First-principles data

At the r²SCAN level, SmRuGe (P4/nmm) (remark: metallic, and in good metals electrons carry most of the heat) shows an electron thermal conductivity ke at room temperature (WF law) of 13 W/m·K, a K/G of 1.95, a compressional wave velocity of 4.32 km/s, a transverse wave speed cT of 2.38 km/s, an average speed of sound of 2.66 km/s, a Debye temperature (ΘD) of 289 K and a glass limit of κ_lat of 0.67 W/m·K. At the r²SCAN level, CaRuF5 (#15) shows an n-type DOS effective mass of 34 m_0, an effective density of states for electrons at room temperature of 5.1e+21 cm^-3, an energy distance to the next-lowest conduction band with the same spin orientation of 0.00 eV, a hole mass of 6.5 m_0, a m*_DOS,h of 13 m_0 and a NV (300 K) of 1.2e+21 cm^-3. At the r²SCAN level, CoNi (#141) shows an unscreened Drude plasma energy of 7.13 eV, an energy of the lowest plasmon mode of 11.85 eV, a −ε′/ε″ (633 nm) of 0.36, a solar absorptivity of the opaque material of 29 %, a daylight transmission at 10 nm thickness of 17 % and a hyperbolic bandwidth of 0.00 eV. At the r²SCAN level, CuMnS4 (#14) shows a d ln M/d ln V of 0.47 and a bulk modulus (K) of 74.6 GPa. At the r2SCAN+U level, alluaudite-type AgMn3(H2AsO4)(AsO4)2 shows a maximum spin moment within an atomic sphere of 4.29 Bohr magnetons and an E(best non-AM order) − E(best AM order) of -0.1 meV per magnetic atom. According to r2SCAN+rVV10 shifted to the HSE06 gap, CsAgBiCl6 (#5) has a refractive index at 589 nm in a direction 36° from the a axis of 1.66, a principal refractive index at 589 nm (axis inclined 39° to c) of 2.01 and a refractive index nb at 589 nm of 2.07. At the r²SCAN level, Cu2Au8In (#12) shows a Cu-3d N(EF) per eV per Cu atom of 0.11, an Au-5d N(EF) per eV per Au atom of 0.079, an In-5s N(EF) per eV per In atom of 0.17 and an In-5p N(EF) per eV per In atom of 0.38. According to r²SCAN, CsHg (P-1) has a modulus of rigidity of 2.8 GPa, a tensile modulus of 7.4 GPa, a Poisson coefficient of 0.33, a density ρ of 5.67 g/cm³, a bulk modulus (K) of 7.3 GPa and an elastic anisotropy index Aᵁ of 1.6. As measured, it has a density of 5.91 g/cm³ (KHg type, triclinic). At the r²SCAN level, CuTaO3 (#12) shows a copper 3d occupation number per atom of 9.6, an occupied Cu 3d band centre relative to the VBM of -1.20 eV, a tantalum 5d occupation number per atom of 2.4, an occupied Ta 5d band centre relative to the VBM of -5.78 eV, an oxygen 2p occupation number per atom of 4.9 and an occupied O 2p band centre relative to the VBM of -4.71 eV. According to r²SCAN, BaSrIn2 (#225) has a mean Bader atomic volume of barium of 30.3 Å³, a mean Bader atomic volume of strontium of 22.9 Å³ and a mean Bader atomic volume of indium of 45.7 Å³. According to r2SCAN+U, CeBi2O4Te (#123) has a charge-current spin polarization Pj of -8 %. According to r²SCAN, CeNi5 (P6/mmm) (remark: metallic, and in good metals electrons carry most of the heat) has a K/G of 2.27, a compressional wave velocity of 5.36 km/s, a transverse wave speed cT of 2.82 km/s, an average speed of sound of 3.16 km/s, a Debye temperature (ΘD) of 396 K and a glass limit of κ_lat of 1.1 W/m·K. When it is measured, the Debye temperature is 347 K (calorimetric). At the r2SCAN with spin–orbit coupling level, RbTlHg2Se4 (#23) shows a r2SCAN-calculated gap including spin-orbit effects of 1.44 eV. According to r²SCAN, CeAgAl3 (#107) has a minimum silver–aluminum bond distance d_min of 2.52 Å and a minimum cerium–aluminum bond distance d_min of 3.21 Å. At the r²SCAN level, Zr2Ni2Zn3 (#12) shows an elastic constant C11 of 202 GPa, an elastic constant C12 of 108 GPa, an elastic constant C13 of 96.5 GPa, an elastic constant C22 of 203 GPa, an elastic constant C23 of 109 GPa and an elastic constant C33 of 199 GPa. At the r²SCAN level, Ca2Pd2Ga (#71) shows an average net Bader charge per Ca atom of 1.36 e, an average net Bader charge per Pd atom of -1.24 e and an average net Bader charge per Ga atom of -0.24 e.